Computed values

LAK on r2SCAN+rVV10 geometries gives 2H-WS2 (P63/mmc) with Br on 2.08% of the S sites (7.7×10²⁰ cm⁻³) (bulk layered crystal, periodic array of neutral dopants, at the undoped r2SCAN+rVV10 lattice, no spin-orbit coupling) (remark: not checked against measurements) a calculated band gap E_g of the undoped host of 1.193 eV.
rev-vdW-DF2 predicts that the loss of one Cl atom from adsorbed Al(C2H5)2Cl to the Al/Ni-terminated NiAl(110) surface, leaving Al(C2H5)2* and Cl* (remark: this method puts whole depositions too far uphill) has a reaction energy at infinite separation of the adsorbed species of 0.17 eV.
RPBE//r2SCAN+rVV10 gives the etch step (*O)2Si(OH)2 + COF2(g) → (*O)2SiF(OH) + COF(OH)(g) (COF2 replacing OH) on α-quartz SiO2(0001) with 9.7 geminal OH groups per nm² (lateral cell area of 1.44 nm²) (remark: not checked against measurements) an adsorption energy E_ads prior to reaction, with negative values for exothermic adsorption of 0.13 eV, a ΔE_r from isolated reactants to desorbed products of -0.55 eV, a reaction energy to the adsorbed products, referenced to the separated reactants, excluding desorption of -0.83 eV and a product desorption energy of 0.28 eV.
r2SCAN ΔSCF gives an In atom (neighbours O at 2.12, 2.14, 2.15, 2.22 and 2.34 Å; H at 1.80 Å; nearest metal Zn at 3.10 Å; 1.8 Å from the defect) at interstitial H (charge -1; as H on metal; nearest metals In at 1.8 Å, In at 2.2 Å, Ga at 2.9 Å, In at 3.0 Å and Zn at 3.7 Å) in amorphous In-Ga-Zn oxide (In:Ga:Zn = 3:1:1) (remark: not checked against measurements; a learned potential made the glass; usually not the lowest form at this charge; includes a lasting rearrangement of the glass; without the cell's charged background, about 0.2 eV higher per unit of positive charge) an In 3d core-level binding energy shift relative to the In average in the defect-free film of -0.45 eV.
r2SCAN+rVV10 gives a 5-layer stack of BN in Ab Ca Bc Ab Ba stacking (sites lettered from the bottom, anions in capitals) (remark: not checked against measurements) an interlayer binding energy per interface of 21.48 meV/Å^2, a change in electrostatic potential from the bottom vacuum to the top vacuum of -368.9 mV and an out-of-plane polarization P_2D (positive upward) of -3.266 pC/m.
r²SCAN gives wurtzite AlN with In on 50% of the cation sites (stress-free, one quasi-random Al24In24N48 cell) a static dielectric constant perpendicular to c at fixed strain of 9.87 and a static dielectric constant along c at fixed strain of 11.27.
RPBE ΔSCF on r2SCAN+rVV10 geometries predicts that a C atom (bonded to 2 H and 2 C; 4.1 Å above the adsorbate-free surface's top heavy atom) of intact adsorbed Ru(EtCp)2 on Ir(111), with a quarter layer of O in fcc hollows (2×2) (coverage 0.98 per nm²) (remark: not checked against measurements; partly dissociated, with a bond stretched by over 18%; the hole is probably overscreened in this small cell; a charge-transfer final state, so the main line may lie higher) has a core-level C 1s binding-energy shift (relative to C bonded to 2 H and 2 C in gaseous Ru(EtCp)2, after adding the adsorbate-free surface's work function) of 1.02 eV.
ωB97M-V//ωB97X-D3(BJ) predicts that gaseous SnCl2(NMe2)2 (name: dichlorobis(dimethylamido)tin) has a N 2p contribution to the orbital from which the electron is removed in vertical ionisation of 71 %, a H 1s contribution to the orbital from which the electron is removed in vertical ionisation of 17 % and a r.m.s. radius of the orbital that loses an electron on vertical ionisation of 1.7 Å.
HSE06 (partly with r2SCAN force constants) + T-matrix and Boltzmann transport gives gallium-site ruthenium in gallium arsenide (GaAs) (q = +1, without phonon-carrier scattering) (remark: the same calculation in r2SCAN missed its lab check on dopants that give free carriers; the defect's scattering is probably a little low; from a small supercell, whose images affect the defect strongly) a lattice thermal conductivity at room temperature for a defect concentration of 1 × 10¹⁷ cm⁻³ of 46.2 W/m·K, a phononic thermal conductivity at room temperature with 1 × 10¹⁸ defects per cubic centimeter of 46.1 W/m·K, a κ_ph (T = 300 K, n_def = 1 × 10¹⁹ cm⁻³) of 45.1 W/m·K, a phonon thermal conductivity at room temperature and a defect density of 1 × 10²⁰ cm⁻³ of 38.2 W/m·K and a phononic thermal conductivity at room temperature with 1 × 10²¹ defects per cubic centimetre of 21.5 W/m·K.
r2SCAN+SOC gives hexagonal rhodium tin boride (Rh6Sn5B2) (P-62m) (relaxed using the r2SCAN functional) an a-axis ρ₀λ figure of merit in the constant-mean-free-path approximation of 25.3 ×10⁻¹⁶ Ω m², a resistivity–mean free path product for transport along c, constant-λ approximation of 22.3 ×10⁻¹⁶ Ω m² and a ρλ product (constant mean free path, from the direction-averaged conductivity) of 24.2 ×10⁻¹⁶ Ω m².
PBE0-D3(BJ) on r2SCAN+rVV10 geometries predicts that the reaction Al-O + H2 → Al-H + H-O of one molecule with one Al-O bond in non-crystalline Al2O3 (attack at the Al of one AlO5 unit, 1.83 Å bond taken as typical, leaving O shared by 3 Al at 98° and 107° to this bond) (remark: barely checked against measurements; a learned potential made the glass; probably about 0.2 eV too low, to judge by coupled cluster on molecules; the search is unsure in glasses with a metal) has a transition state energy E_TS (referenced to the free gas and pristine glass) of 2.42 eV.
rev-vdW-DF2//r2SCAN+rVV10 predicts that the reaction CoCp2 → C10H9Co* + H* (by C-H scission; CoCp2 = bis(cyclopentadienyl)cobalt) at a full inhibitor layer of acetylacetone (enol) (bound by Hacac → C5H7O2* + ½ H2; 2.7 per nm²) on bare (111) face of copper (lateral cell area: 1.48 nm²) (remark: not checked against measurements; the inhibitors move aside, over an unknown barrier) has an energy of the transition state with respect to the separated reactants of 1.03 eV, a ΔE‡ (from the adsorbed state) of 1.69 eV, a ΔE_TS, inhibited minus uninhibited surface, each at its best site of 1.03 eV and an adsorbed-product state energy with respect to the isolated reactants of 0.04 eV.
CCSD(T)//ωB97X-D3(BJ) gives dissociative electron capture by gaseous GeF2(OH) to give GeF(OH) + F⁻ (remark: not checked against measurements) a thermochemical threshold E_th(0 K) of -0.39 eV.
GGA-PBEsol gives La-doped wurtzite GaN with La on 33.3% of cation sites ((0001) film, biaxial strain ε = -1%, one Ga32La16N48 quasirandom cell, no domain walls) (remark: not checked against measurements) an e33 piezoelectric coefficient of 0.68 C/m2, an e31 piezoelectric coefficient of -1.14 C/m2, an e15 piezoelectric coefficient of -0.78 C/m2 and an effective e31 of a clamped film of -1.44 C/m2.
LDA predicts that the monoclinic polymorph of Hf0.5Zr0.5O2 (space group P21/c) (film constrained in plane to the (001) net of the polar phase, biaxially strained by +3%, own lowest-energy orientation, alloy modeled by one Hf16Zr16O64 SQS) (remark: not checked against measurements) has a mean static relative permittivity at constant strain of 18.7, a low-frequency clamped dielectric constant normal to the film, long and twofold axes in-plane of 20.9, a tr(ε_∞)/3 of 5.12, an ε_min^S (static, smallest principal value) of 15.9, an intermediate principal low-frequency dielectric constant at constant strain, ionic plus electronic of 19.4 and a highest principal static relative permittivity at constant strain of 21.0.
PBEsol on HSE06 geometries predicts that Au on Si's site next to interstitial C in diamond cubic Si (Fd-3m) (charge -2, spin 1/2, about Cs symmetry, nucleus: Si with 1 C at 1.81 Å and 3 Si at 2.34 to 2.42 Å, 1.81 Å from the atom with the most spin) (remark: another electronic state than HSE06's) has a local spin population from Voronoi analysis of 0.002 electrons.
ωB97M-V/SMD//B3LYP-D4 predicts that Ge-Ge bond cleavage in Ge(GeH3)(OH)2-GeH3 (a cluster model of germanium) by H2F3⁻ in aqueous solution (3 additional explicit water molecules, 1 M etchant, associative mechanism) (remark: this method missed its lab check) has a Gibbs free energy of the reactant complex relative to the separated reactants at 25 °C of 34.2 kJ/mol, a ΔG of TS1 for Ge-F bond formation at 25 °C with respect to the separate reactants of 52.6 kJ/mol, a ΔG(INT1, adduct) at 25 °C relative to separated reactants of 40.9 kJ/mol, a Gibbs energy change from the separated reactants to transition state 2 (Ge–Ge bond scission) at 25 °C of 116.7 kJ/mol, a Gibbs free energy of the second intermediate (bond cleaved, new group on the central atom) relative to the separated reactants at 25 °C of 110.7 kJ/mol and a Gibbs free energy change at 25 °C from the separated reactants to the third transition state (2 H transfers) of 118.8 kJ/mol.
transition-state theory on r2SCAN+rVV10 predicts that the reaction Si-H + H2O → Si-OH + H2 of one molecule with one Si-H bond in silicon-rich hydrogenated amorphous silicon nitride (SiN:H) with 13% H (modelled as Si52N56H16) (at one 1.49 Å bond picked for a low transition state and for a low product, with the attacked Si bonded to 2 H and 2 N, and the leaving H to 1 Si) (remark: not checked against measurements; the glass is a bond-switching model; no tunnelling or back reaction) has a log10 prefactor (s⁻¹, incl. ZPE term, 900 °C) of 12.7.
HSE06 gives La3Pt4 (R-3) (r2SCAN structure) a ⟨v_F⟩ of 4.33 ×10⁵ m/s.
a mean-field microkinetic model on optB88-vdW//rev-vdW-DF2 (worse than guessing on published processes) predicts that Ru(0001) surface under thermal ALD of Ru with Ru3(CO)12, O2 and CH3OH supplied in turn (doses: 10 Pa for 2 s then 100 Pa for 10 s then 100 Pa for 10 s, with 5 s purges) (remark: this model missed its lab check; the model has no sink for the precursor's carbon, so any that stays limits growth) has a minimum temperature of the ALD window, scanned from 50 to 400 °C of 75 °C.
ωB97X-D3(BJ) gives the transition state of the gas-phase ligand exchange MoO2Cl2 + Al(N(CH3)2)3 → MoO2(N(CH3)2)Cl + Al(N(CH3)2)2Cl (singlet channel, step 1 out of 2) an imaginary frequency ν‡ (absolute value) of 60 1/cm and an overall charge on the first reactant's atoms by Hirshfeld (stockholder) partitioning of -0.18 e.
PBEsol on rescaled r2SCAN geometries gives a freestanding 0.22 nm (110) film of cubic W (Im-3m) (1 ML, T = 300 K, I ∥ [1-1-1]) (remark: not checked against measurements) a ballistic conductance per unit width G/W of 9.39 G₀/nm, a ballistic conductance per unit area of 3.26 ×10¹⁵ S/m², a ballistic conductance per area normalized to the bulk value of 3.42 and a σ/σ_bulk (same constant τ) of 2.79.
RPBE//r2SCAN+rVV10 gives the reaction 1/2 I2(g) → I(surface) on initially clean Pt(111) after adsorption of 3.7 I atoms per nm² (lateral cell area of 0.80 nm²) (remark: r2SCAN+rVV10 missed its lab check; r2SCAN+rVV10's magnetism here may be an artefact) an avg. reaction energy, zero to current coverage of -1.04 eV and a mean reaction energy between 1.2 nm⁻² and this coverage of -0.98 eV.
PBEsol ΔSCF on r2SCAN+rVV10 geometries predicts that an N atom (in C2H6N; bonded to 2 C, and to 2 Co of the surface) of the adsorbed product of the step SiMe3* → SiMe2* + Me* (earlier: SiMe3(NMe2) dissociates at its bond to NMe2) on adsorbate-free Co (0001) facet (coverage 1.19 × 10¹⁴ cm⁻²) (remark: not checked against measurements; the product may have lower forms) has a N 1s binding energy plus the adsorbate-free surface's work function, minus the 1s binding energy of N bonded to 2 C and one Si in gas-phase Me3SiNMe2 of -0.59 eV.